Computed values

## CaAuZn2Sn in I4mm
PET-MAD-S 1.6 (machine-learned potential) results
elastic constant C44: 25.23 GPa
Poisson's ratio (Hill average): 0.375
longitudinal speed of sound in a polycrystal: 3.343 km/s
transverse speed of sound in a polycrystal: 1.496 km/s
elastic Debye temperature: 181.0 K

## HfRu2Ge in P4/mmm, tetragonal
PBEsol results
elastic constant C44: 101.5 GPa
Poisson's ratio (Hill average): 0.313
longitudinal speed of sound in a polycrystal: 5.348 km/s
transverse speed of sound in a polycrystal: 2.788 km/s
elastic Debye temperature: 378.4 K

## AuInS2 in R-3m
MACE-MPA-0 (machine-learned potential) results
elastic constant C44: 10.22 GPa
Poisson's ratio (Hill average): 0.378
longitudinal speed of sound in a polycrystal: 3.682 km/s
transverse speed of sound in a polycrystal: 1.631 km/s
elastic Debye temperature: 188.0 K

## HfRu2In in P4/mmm, tetragonal
PET-OMat-S (machine-learned potential) results
elastic constant C44: 86.72 GPa
Poisson's ratio (Hill average): 0.302
longitudinal speed of sound in a polycrystal: 4.875 km/s
transverse speed of sound in a polycrystal: 2.597 km/s
elastic Debye temperature: 337.4 K

## PdInO2 in P63/mmc
SevenNet-l3i5 (machine-learned potential) results
elastic constant C44: 24.38 GPa
Poisson's ratio (Hill average): 0.361
longitudinal speed of sound in a polycrystal: 5.007 km/s
transverse speed of sound in a polycrystal: 2.334 km/s
elastic Debye temperature: 319.5 K

## SnGe4Pb in P3m1, trigonal
PET-OMAD-S (machine-learned potential) results
elastic constant C44: 19.62 GPa
Poisson's ratio (Hill average): 0.300
longitudinal speed of sound in a polycrystal: 3.550 km/s
transverse speed of sound in a polycrystal: 1.897 km/s
elastic Debye temperature: 208.7 K

## Sr3Sc4O9 in R3, rhombohedral
rigid-ion Morse (force field) results
remark: doubtful
elastic constant C44: 48.35 GPa
Poisson's ratio (Hill average): 0.297
longitudinal speed of sound in a polycrystal: 7.002 km/s
transverse speed of sound in a polycrystal: 3.760 km/s
elastic Debye temperature: 519.3 K

## Ag2TlGaO4 in P-3m1, trigonal
MACE-MPA-0 (machine-learned potential) results
elastic constant C44: 14.13 GPa
Poisson's ratio (Hill average): 0.373

## In2GaPSb2 in I-4m2, tetragonal
PBEsol results
elastic constant C44: 34.40 GPa
Poisson's ratio (Hill average): 0.281
Vickers hardness (empirical estimate): 4.038 GPa
longitudinal speed of sound in a polycrystal: 4.029 km/s
transverse speed of sound in a polycrystal: 2.224 km/s
elastic Debye temperature: 239.1 K

## GaAl4AsSb4 in R3m
r²SCAN results
elastic constant C44: 29.94 GPa
Poisson's ratio (Hill average): 0.257
Vickers hardness (empirical estimate): 5.000 GPa
longitudinal speed of sound in a polycrystal: 4.817 km/s
transverse speed of sound in a polycrystal: 2.755 km/s
elastic Debye temperature: 299.6 K

## MgCdZn5S7 in R3m, rhombohedral
MACE-MPA-0 (machine-learned potential) results
elastic constant C44: 19.45 GPa
Poisson's ratio (Hill average): 0.329
longitudinal speed of sound in a polycrystal: 5.051 km/s
transverse speed of sound in a polycrystal: 2.550 km/s
elastic Debye temperature: 306.4 K

## AuInSn in F-43m, cubic
r²SCAN results
elastic constant C44: 16.27 GPa
Poisson's ratio (Hill average): 0.393
longitudinal speed of sound in a polycrystal: 3.129 km/s
transverse speed of sound in a polycrystal: 1.315 km/s
elastic Debye temperature: 152.6 K

## GaAl2P2Sb in P3m1, trigonal
PET-MAD-S 1.6 (machine-learned potential) results
elastic constant C44: 34.83 GPa
Poisson's ratio (Hill average): 0.264
Vickers hardness (empirical estimate): 5.798 GPa
longitudinal speed of sound in a polycrystal: 5.700 km/s
transverse speed of sound in a polycrystal: 3.228 km/s
elastic Debye temperature: 375.3 K

## Mg3Cu2Pb in P4/mmm, tetragonal
PET-OMAD-S (machine-learned potential) results
elastic constant C44: 19.49 GPa
Poisson's ratio (Hill average): 0.318
longitudinal speed of sound in a polycrystal: 3.765 km/s
transverse speed of sound in a polycrystal: 1.945 km/s
elastic Debye temperature: 245.2 K

## CsOsF6 in R-3m, rhombohedral
PBEsol results
elastic constant C44: 3.09 GPa
largest spin moment on one atom: 1.587 μB
Poisson's ratio (Hill average): 0.313
longitudinal speed of sound in a polycrystal: 2.064 km/s
transverse speed of sound in a polycrystal: 1.077 km/s
elastic Debye temperature: 135.0 K

## CsSrCO3F in P-6m2, hexagonal
SevenNet-l3i5 (machine-learned potential) results
elastic constant C44: 16.17 GPa
Poisson's ratio (Hill average): 0.302
longitudinal speed of sound in a polycrystal: 4.208 km/s
transverse speed of sound in a polycrystal: 2.240 km/s
elastic Debye temperature: 283.1 K